First-principles data

Within DFT-r2SCAN, Y2NiSn6 (space group Cmmm) is found to have an E_form of -0.49 eV per atom.

Within r2SCAN+rVV10, C20H11Cl2F3N4 (space group P-1) is found to have a mean Bader charge on carbon atoms of 0.28 e, a mean Bader charge on hydrogen atoms of 0.08 e, a mean Bader charge on nitrogen atoms of -1.02 e, a mean Bader charge on chlorine atoms of -0.20 e and a mean Bader charge on fluorine atoms of -0.68 e.